Calculated properties

1. Co2RuSi2 (I4/mmm), +2% biaxial strain in the (001) plane, other dimensions held: GGA-PBEsol (remark: without LO-TO splitting) highest zone-center phonon 487 cm-1
2. HgCdMg₂Se₄ (Pm), in the unit cell of Mg₂CdHgTe₄: SevenNet-0 (machine-learned potential) (remark: without LO-TO splitting) highest zone-center phonon 237 cm-1